Calculated properties

binary-encounter-Bethe (BEB) theory on G0W0 levels//ωB97X-D3(BJ) gives gaseous ZrEt4 (name: tetraethylzirconium) (remark: not checked against measurements) an ionization rate constant Kiz for Maxwellian electrons at Te = 2 eV of 1.2e-15 m³/s, an ionization rate constant Kiz for Maxwellian electrons at Te = 3 eV of 8.4e-15 m³/s, an ionization rate constant Kiz for Maxwellian electrons at Te = 5 eV of 4.9e-14 m³/s and an ionization rate constant Kiz for Maxwellian electrons at Te = 10 eV of 2.4e-13 m³/s. r2SCAN molecular dynamics gives a primary N recoil in boron nitride (BN) (F-43m) (PKA coordinated by 4 B, 184-atom supercell, 0 K, recoil direction [-0.2 -1 -0.57], 29° from the direction to a bonded neighbor, impact parameter 0.8 Å with the B atom 1.4 Å ahead) (remark: not checked against measurements; from the kinematics of one head-on collision with a free atom) a kinematic threshold energy Eth of incident Xe ions for any lasting lattice damage of 98.2 eV and a minimum incident electron energy to transfer the threshold displacement energy (any surviving defect) of 185 keV. LAK on r2SCAN geometries gives a Ga atom (bonded to 5 O; to 4 O without the defect; 3.72 Å from the defect) at interstitial H (charge +1; as a hydroxyl; nearest metals Ga at 2.5 Å, In at 2.7 Å, In at 2.9 Å, Zn at 3.1 Å and Ga at 3.1 Å) in amorphous InGaZnO_x (In/Ga/Zn molar ratio 2/3/1) (remark: such values missed their lab check; a learned potential made the glass) a nuclear quadrupole coupling constant C_Q of ⁷¹Ga of 10.9 MHz. PBE0-D3(BJ)/SMD//B3LYP-D4 predicts that the aqueous cleavage of the Hf-O bond of Hf(OH)3-OHf(OH)3 (a cluster model of HfO2) by F⁻ (4 further explicit waters, etchant at 1 mol/L, a path on which the metal first binds the new group) (remark: this method missed its lab check; includes the metal's uptake of water; the metal may hold too few waters; forms with a further bridge, which can be much lower, were left out) has a ΔG of the reactant complex vs. separated reactants (25 °C) of -73.3 kJ/mol, a ΔG of TS1 for Hf-F bond formation at 25 °C with respect to the separate reactants of -41.7 kJ/mol, a Gibbs free energy change from the separated reactants to the bond-intact intermediate bearing a new non-water ligand on the metal center at 25 °C of -114.2 kJ/mol, a ΔG(isolated reactants → transition state 2) for cleavage of the Hf–O bond at 25 °C of -57.3 kJ/mol and a relative Gibbs energy of the post-reaction complex (25 °C, separated reactants as zero) of -95.7 kJ/mol. r2SCAN on HSE06 geometries predicts that a pair made of a chlorine substitutional on oxygen and an yttrium substitutional on aluminum (Cl_O–Y_Al) in alpha-aluminium oxide (charge +2, spin 1/2, about C1 symmetry, nucleus: Al with 6 O at 1.84 to 1.98 Å, 1.87 Å from the atom with the most spin) has a ²⁷Al quadrupolar coupling constant of -1.98 MHz and a ∫(ρ↑ − ρ↓) dV over the atom's Voronoi cell of -0.006 electrons. HSE06 gives an O vacancy with added 2 H near the interface of amorphous Al2O3 on amorphous SiO2 (1.7 Å into the amorphous SiO2 from interface 1) (remark: one site in one model) a net spin moment, q = +2 of 0.00 μ_B. r2SCAN on r2SCAN+rVV10 geometries predicts that the reaction Si-Si + HCl → Si-Cl + H-Si of one molecule with one Si-Si bond in amorphous SiOₓ with x = 1.5 (modelled as Si44O66) (mean over 3 typical bonds) (remark: the same calculation in r2SCAN+rVV10 missed its lab check on reaction energies; the glass is a bond-switching model; many such bonds gave no path) has an E(product) − E(empty glass) − E(free molecule) of 0.16 eV. harmonic transition-state theory on rev-vdW-DF2 gives the reaction N2O* → NO* + N* on Ir(111) precovered with 1.9 (Cp) per nm² (1.61 nm² cell) (remark: this method missed its lab check on clean surfaces' barriers; the layer has a lower arrangement that the search missed; the barrier may be too high, as the path starts above the reactants' lowest state; counts from the reactant's rearranged layer; the top may be too high, as its layer is in a higher form than the reactant's) a log10 of the reverse reaction rate per site in s⁻¹ at unit coverages and 300 °C of -1.8 and a log₁₀ of the reaction probability per gas-surface collision at 300 °C, without blocking by the layer of -1.8. binary-encounter-Bethe (BEB) theory on G0W0 levels//ωB97X-D3(BJ) gives gaseous IrCl3(OH) (name: trichloro(hydroxo)iridium) (remark: not checked against measurements) a maximum total electron-impact ionization cross section of 17.7 Å² and an energy of the electron-impact ionisation cross-section maximum of 74 eV. r2SCAN+rVV10 gives CF2 adsorbed on OH-terminated amorphous Ta2O5 (4.7 OH nm⁻²) (non-dissociative adsorption, θ = 0.79 nm⁻²) (remark: one small patch, and a learned potential made the glass; the surface is metastable, as it has a lower form; at best metastable, as a reacted form is lower in r2SCAN+rVV10; a bond of the surface opens) a surface preparation energy (distortion to the adsorption geometry) of 2.82 eV, an energy cost of distorting the adsorbate from its free geometry to its adsorbed geometry of 0.22 eV, an interaction term of the adsorption energy, with adsorbate and surface in their deformed geometries of -4.46 eV, a non-local van der Waals contribution to the adsorption energy of -0.20 eV, a change in zero-point energy upon adsorption of 0.12 eV and a highest harmonic vibrational frequency of the adsorbate of 1140 cm⁻¹. ωB97M-V/SMD//B3LYP-D4 with no outer waters and a literature proton hydration energy gives the aqueous equilibrium [Au(C2H9N2)(OH)]⁺ ⇌ [Au(C2H8N2)(OH)] + H⁺ (ligand, in any protonation state: ethylenediamine) (remark: this method missed its lab check; the method's mean absolute error on like measurements is 4.1 log units) a −log Ka at 25 °C of 5.6 and a standard free energy of reaction (ΔG°_r, 25 °C) of 31.9 kJ/mol. r2SCAN ΔSCF on r2SCAN+rVV10 geometries predicts that an F atom (in FN; bonded to N) of reacted NF3 (split into FN (on Ge and Si), F (on Si) and F (on Ge)) on pristine Si0.5Ge0.5(100) with buckled dimers in a p(2×2) arrangement (0.82 nm⁻² coverage) (remark: not checked against measurements; one random arrangement of the alloy; other products may be lower) has an initial-state contribution to the F 1s core-level shift relative to F bonded to N in gas-phase NF3 of -1.64 eV. r2SCAN+rVV10 gives a Ga atom (in GaHO; bonded to O, and to 3 O of the surface) of the adsorbed product of the step O-H* + O-Ga(OH)2* → (O)2Ga(OH)* + H2O (earlier: GaMe3 binds at O-H and loses Me as CH4, then H2O replaces the grafted group's Me with OH, releasing CH4 (twice)) on hydroxylated monoclinic HfO2(-111), with 2.3 terminal OH and 2.3 bridging OH per nm² (coverage 0.76 per nm²) (remark: the product may have lower forms) a bond distance R(Ga–O) of 1.86 Å, a minimum Ga–O bond distance to the substrate of 1.74 Å, a max. Ga-O bond length (adsorbate-substrate) of 2.09 Å and a height above the topmost non-hydrogen atom of the adsorbate-free surface of 0.2 Å. r2SCAN+rVV10//rev-vdW-DF2 gives the reaction SiCl2* → SiCl* + Cl* on Mo/Si-terminated tetragonal MoSi2(110) (remark: not checked against measurements) a reaction energy with each species adsorbed separately of -0.27 eV. PBEsol predicts that Sn diffusion along the Σ11 (113)[1-10] symmetric tilt grain boundary in fcc Rh (remark: the same calculation in r2SCAN missed its lab check) has an E_seg relative to the most stable bulk Rh site (negative = bound) of -0.32 eV. r2SCAN with a full core hole predicts that an O atom (neighbours Ga at 1.83 Å (which has 4 O), Ga at 1.92 Å (4 O), Ga at 1.96 Å (3 O); 3.3 Å from the defect) at an O vacancy (charge 0; the missing O was bonded to 3 In and 1 Ga; nearest metals Ga at 1.6 Å, In at 2.1 Å, In at 2.6 Å, In at 2.6 Å and Ga at 3.6 Å) in amorphous In-Ga oxide (In:Ga = 1:1) (1 eV broadening, energy scale calibrated to ZnO's measured peak) (remark: not checked against measurements; a learned potential made the glass) has an absolute height of the 1st of 2 peaks in the oxygen K-edge absorption spectrum of 1.26 Mb and an O K-edge absorption cross section at the 2nd of 2 peaks of 0.98 Mb. rev-vdW-DF2 predicts that an ordered monolayer of the thiol C18H38S (R-SH → RS* + ½ H2, R = octadecyl) on bare TiC(100) surface (coverage 5.36 molecules nm⁻², 1 per surface cell) (remark: this kind of calculation missed its lab check; such changes were mostly too negative) has a WF shift vs. uncoated substrate of -2.12 eV. r2SCAN gives an In atom (bonded to 6 O; 3.99 Å from the defect) at an O vacancy (charge +2; the missing O was bonded to 2 In and 1 Zn; nearest metals In at 2.4 Å, Zn at 2.5 Å, In at 2.6 Å, In at 3.3 Å and In at 3.6 Å) in amorphous InGaZnO_x (In/Ga/Zn molar ratio 10/1/1) (remark: not checked against measurements; a learned potential made the glass; the structure isn't a minimum in HSE06; includes a lasting rearrangement of the glass; without the cell's charged background, about 0.2 eV higher per unit of positive charge; with the core hole its sign may differ) an initial-state In 1s core-level binding energy shift relative to the In average in the defect-free film of 0.33 eV and an initial-state In 1s core-level binding energy shift relative to the same atom in the defect-free structure of 0.12 eV. PBEsol predicts that polar orthorhombic (Pca21) Hf0.75Zr0.25O2 with Si on 6.25% of the cation sites (stress-free, one quasi-random Hf23Zr7Si2O64 cell, single domain, axis 1 the long one and 3 along the polarization as counted from fluorite) (remark: not checked against measurements; uncertain, as one strain is very soft) has a piezoelectric charge constant d33 of -3.5 pm/V, a piezoelectric charge constant d31 of -7.0 pm/V, a piezoelectric charge constant d32 of -0.9 pm/V, a piezoelectric charge constant d15 of -12.9 pm/V and a piezoelectric charge constant d24 of 11.4 pm/V. a mean-field microkinetic model on r2SCAN+rVV10//rev-vdW-DF2 (worse than guessing on published processes) predicts that thermal ALD of CoSi2 on Co/Si-terminated CoSi2(110) from Co(CO)3(NO), then Si2H6 (doses: 10 Pa for 2 s then 100 Pa for 10 s, with 5 s purges) (remark: this model missed its lab check; the model has no sink for the precursor's carbon, so any that stays limits growth; saturation is unsure, as dense layers rebuild the surface; no growth of CoSi2, with solid Si3N4 favoured; that may be false, as this functional puts deposition too far uphill) has a net growth per cycle (GPC) of Co at 400 °C of 0.00 atoms/nm² and a net growth per cycle (GPC) of Si at 400 °C of 0.0068 atoms/nm². r2SCAN+rVV10 predicts that tetragonal ZrO2:Sc,Mo (P42/nmc, 12.5% Sc and 6.25% Mo relative to all cations) (zero stress, one Zr26Sc4Mo2O64 special quasirandom structure (SQS)) (remark: not checked against measurements) has an average high-frequency dielectric constant ε∞ of 5.16. r2SCAN+rVV10 predicts that the antipolar Pbca phase of ZrO2 with Mg substituted on 6.25% of the cation sites and 3.12% of the O sites vacant for charge compensation (lattice-matched to the polar phase's (001) plane under +2% biaxial strain, own minimum-energy orientation, cation disorder from a single Zr30Mg2O62 SQS) (remark: not checked against measurements) has a short lattice constant of the pseudocubic cell of 4.961 Å, an intermediate-length cell edge in the pseudocubic setting of 5.168 Å and a longest cell edge in the pseudocubic setting of 5.344 Å. r2SCAN predicts that polar orthorhombic (Pca21) HfO2 with In on 6.25% of the cation sites and compensating vacancies on 1.56% of the O sites (lattice-matched to the polar phase's (111) plane under +2% biaxial strain, own minimum-energy orientation, cation disorder from a single Hf30In2O63 SQS) (remark: not checked against measurements) has a short lattice constant of the pseudocubic cell of 5.081 Å, an intermediate-length cell edge in the pseudocubic setting of 5.102 Å and a longest cell edge in the pseudocubic setting of 5.304 Å. LAK on r2SCAN geometries gives an O atom (bonded to 3 In and 1 Ga; 3.91 Å from the defect) at interstitial H (charge -1; as H on metal; nearest metals In at 1.7 Å, Ga at 2.4 Å, Ga at 2.9 Å, In at 2.9 Å and In at 3.2 Å) in amorphous InGaZnO_x (In/Ga/Zn molar ratio 3/1/1) (remark: such values missed their lab check; a learned potential made the glass; usually not the lowest form at this charge) a ¹⁷O quadrupole coupling constant (C_Q) of 1.06 MHz.